Computed values

## GaN with a Tm0.8Al0.2O1.09N0.27 overlayer
r²SCAN results
remark: a learned potential made the glass
dielectric layer mass density: 8.066 g/cm^3
high-frequency dielectric constant of the insulator: 4.035